{"compound": "Ag2In2Se3S", "space_group": "C2", "method": "r2SCAN+rVV10", "computed minimum direct band gap [eV]": 0.61}
{"compound": "rhombohedral CaN₂Zr", "space_group": "R3̄m", "method": "r2SCANh", "computed minimum direct band gap [eV]": 2.10, "computed E_gap with SO coupling [eV]": 1.39, "crystallographic density Dx [g/cc]": 5.00, "formation energy ΔEcp relative to the most competing phases [meV per atom]": -171}
{"compound": "orthorhombic Cs₂Te₂", "space_group": "Pbam", "method": "HSE06", "computed minimum direct band gap [eV]": 1.89, "computed E_gap with SO coupling [eV]": 1.72}
{"compound": "rhombohedral Dy₆MoO₁₂", "space_group": "R3̄", "method": "HSE06", "remark": "4f levels left out", "computed minimum direct band gap [eV]": 3.58, "computed E_gap with SO coupling [eV]": 3.50}
{"compound": "monoclinic strontium dialuminate", "space_group": "C2/c", "method": "HSE06", "computed minimum direct band gap [eV]": 5.55, "experiment": "SrAl4O7 (C2/c): optical gap = 5.11 eV (powder, doped with 15% Dy3+, combustion synthesis, UV absorption)"}
{"compound": "orthorhombic Br₃InMg", "space_group": "Pnma", "method": "HSE06", "computed minimum direct band gap [eV]": 2.89}
{"compound": "tetragonal BCuO₄Zn₂", "space_group": "I4̄2m", "method": "HSE06", "computed minimum direct band gap [eV]": 2.26, "crystallographic density Dx [g/cc]": 5.66, "formation energy ΔEcp relative to the most competing phases [meV per atom]": 79}
{"compound": "cubic AlMo₄S₈", "space_group": "F4̄3m", "method": "HSE06", "computed minimum direct band gap [eV]": 1.11}
{"compound": "tetragonal copper gallium telluride", "space_group": "P4̄m2", "method": "HSE06", "computed minimum direct band gap [eV]": 0.73, "crystallographic density Dx [g/cc]": 5.84, "formation energy ΔEcp relative to the most competing phases [meV per atom]": 10, "experiment": "CuGaTe2 (chalcopyrite, I-42d): band gap = 1.23 eV, density = 5.99 g/cm³"}
{"compound": "monoclinic CuPt₂S₄", "space_group": "P2/m", "method": "HSEsol", "computed minimum direct band gap [eV]": 1.41, "crystallographic density Dx [g/cc]": 7.91, "formation energy ΔEcp relative to the most competing phases [meV per atom]": -19}
{"compound": "triclinic CrO₆Zr₂", "space_group": "P1̄", "method": "r2SCAN+U", "computed minimum direct band gap [eV]": 0.34, "computed E_gap with SO coupling [eV]": 0.32}
{"compound": "rocksalt barium oxide", "method": "PBE0", "computed minimum direct band gap [eV]": 4.03, "crystallographic density Dx [g/cc]": 6.02, "formation energy ΔEcp relative to the most competing phases [meV per atom]": -509, "experiment": "smallest direct gap = 3.98 eV (NaCl type, single crystal, 2 K, direct gap at X point), density = 5.992 g/cm³"}
{"compound": "orthorhombic F₄Li₂Zn", "space_group": "Imma", "method": "HSE06", "computed minimum direct band gap [eV]": 7.52}
{"compound": "Ba3Er4O9", "space_group": "R32", "method": "r2SCANh", "remark": "4f levels left out", "computed minimum direct band gap [eV]": 4.63, "computed E_gap with SO coupling [eV]": 4.61}
{"compound": "rhombohedral HgMg₄S₅", "space_group": "R3m", "method": "r2SCANh", "computed minimum direct band gap [eV]": 2.30, "computed E_gap with SO coupling [eV]": 2.28, "crystallographic density Dx [g/cc]": 3.27, "formation energy ΔEcp relative to the most competing phases [meV per atom]": 37}
{"compound": "AgPtAsS2", "space_group": "Cmc21", "method": "HSE06", "computed minimum direct band gap [eV]": 1.14}